Relaxed structures from a DFT study of F on O's site next to Zn on In's site in In2O3 (Ia-3); on the In site with 6 O at a mean 2.19 Å

They can include metastable forms, forms that only their symmetry keeps from distorting, and reference structures, such as a clean host or a free molecule. Many lattices were held, and may come from another functional. Learned potentials proposed many of the starting structures, and made any amorphous part.

A supercell with the defect (1 F, 63 In, 95 O and 1 Zn atoms, charge +1, net moment 1 μB), relaxed in HSE06:
160
Lattice="0 -10.157 -10.157 0 -10.157 10.157 -10.157 0 10.157" pbc="T T T"
In -2.181 -10.154 -7.612
O -0.95 -11.582 -6.41
O -1.413 -8.814 -6.048
In -2.525 -12.357 -5.072
In 0 -5.079 -5.077
O -1.409 -13.894 -4.098
O -3.661 -8.817 -4.123
O -4.089 -11.58 -3.734
O -0.971 -6.499 -3.739
O -1.325 -11.129 -3.641
In -2.191 -15.231 -2.541
In -2.881 -10.159 -2.541
In -2.2 -5.076 -2.542
In -5.067 -12.695 -2.194
In -0.013 -7.612 -2.201
O -3.724 -14.265 -1.414
O -6.421 -11.128 -1.436
O -1.338 -9.179 -1.422
O -4.111 -8.737 -1.354
O -0.958 -13.796 -1.337
O -0.977 -3.649 -1.345
O -1.416 -16.567 -0.977
O -3.654 -11.496 -0.962
O -1.428 -6.415 -0.973
In -5.069 -15.241 0
In -2.535 -13.031 0.004
In -7.618 -12.349 -0.007
In -5.089 -10.153 -0.006
In -0.002 -10.114 0.025
In -2.561 -7.949 -0.012
In -0.021 -5.055 -0.006
In -2.532 -2.892 0.007
O -3.659 -16.583 0.984
O -1.397 -11.491 0.976
O -6.514 -8.809 0.963
O -3.666 -6.409 0.972
O -1.425 -1.334 0.974
O -0.983 -18.885 1.336
O -4.112 -13.823 1.346
O -6.056 -11.575 1.339
O -1.004 -8.717 1.334
O -4.127 -3.631 1.341
O -1.343 -14.258 1.421
O -8.82 -11.123 1.411
O -3.748 -9.18 1.415
O -6.433 -6.043 1.411
O -1.35 -4.1 1.429
In -0.022 -12.695 2.229
In -5.09 -7.613 2.193
In -2.877 -15.226 2.546
In -7.281 -10.156 2.535
In -2.217 -10.156 2.537
In -2.896 -5.069 2.544
In -5.092 -12.699 2.878
In -10.156 -7.613 2.883
In -0.032 -7.615 2.852
In -5.084 -2.526 2.894
O -6.427 -14.286 3.645
O -1.345 -16.204 3.656
O -9.185 -13.846 3.736
O -1.011 -11.59 3.744
O -3.754 -11.129 3.653
O -8.816 -9.189 3.665
O -6.056 -8.739 3.733
O -4.11 -6.502 3.734
O -1.347 -6.046 3.654
O -6.421 -4.116 3.656
O -3.713 -0.968 3.651
O -4.1 -16.659 3.757
O -3.669 -13.894 4.106
O -6.518 -11.511 4.107
O -1.412 -8.815 4.101
O -8.738 -6.425 4.107
O -3.655 -3.732 4.11
In -2.528 -17.433 5.086
In -5.075 -15.232 5.085
In -7.624 -13.048 5.081
In -2.56 -12.361 5.085
In -10.146 -10.159 5.095
In -5.089 -10.16 5.074
In -0.024 -10.188 5.071
In -7.618 -7.961 5.081
In -2.542 -7.275 5.074
In -5.072 -5.08 5.079
In -0.002 -5.091 5.08
In -7.612 -2.89 5.082
In -5.068 -0.01 5.055
O -6.499 -16.587 6.027
O -3.658 -8.816 6.045
O -1.426 -13.895 6.05
O -8.722 -11.507 6.099
O -6.496 -6.425 6.051
O -6.053 -13.821 6.42
O -4.118 -11.577 6.42
O -9.176 -8.74 6.444
O -0.966 -6.507 6.415
O -6.038 -3.661 6.428
O -6.413 -19.348 6.463
O -3.735 -16.208 6.502
O -8.813 -14.275 6.496
O -1.35 -11.134 6.5
O -6.419 -9.187 6.505
O -3.731 -6.054 6.504
O -8.811 -4.101 6.493
In -5.077 -17.775 7.263
In -10.14 -12.689 7.299
In -0.002 -12.698 7.27
In -5.076 -7.622 7.274
In -7.271 -15.239 7.614
In -7.942 -10.142 7.645
In -2.877 -10.149 7.602
In -7.264 -5.062 7.601
In -10.145 -17.771 7.937
In -5.071 -12.71 7.95
O -8.816 -16.195 8.736
O -3.738 -14.269 8.738
O -1.338 -9.174 8.72
O -8.839 -6.009 8.701
O -6.053 -16.652 8.8
O -6.388 -11.114 8.757
O -4.109 -8.749 8.826
O -6.055 -6.495 8.813
O -9.184 -1.418 8.804
O -9.153 -11.551 8.898
O -8.736 -18.964 9.142
O -6.499 -13.878 9.191
O -3.618 -11.521 9.163
O -8.715 -8.781 9.221
O -6.493 -3.742 9.198
In -7.623 -17.426 10.147
In -0.002 -10.156 10.142
In -2.536 -7.948 10.144
In -7.671 -7.174 10.103
In -10.152 -15.214 10.154
In -5.083 -15.232 10.156
In -7.566 -12.324 10.19
In -4.99 -10.238 10.163
F -6.475 -8.789 10.961
O -8.736 -13.812 11.146
O -8.731 -3.738 11.13
O -9.19 -16.628 11.497
O -6.086 -11.487 11.542
O -9.205 -6.482 11.483
O -3.773 -9.179 11.584
O -6.433 -6.14 11.578
O -8.826 -11.007 11.744
In -5.042 -7.612 12.4
In -10.151 -2.537 12.356
In -7.962 -15.228 12.701
In -7.964 -5.094 12.693
Zn -7.253 -10.324 12.864
O -8.848 -9.317 13.683
O -6.114 -8.795 13.783
O -9.19 -13.818 13.897
O -8.747 -6.501 14.233
O -6.465 -11.534 14.309
In -7.572 -7.982 15.191
O -8.745 -11.502 16.196
O -9.167 -8.735 16.497
In -7.955 -10.165 17.747
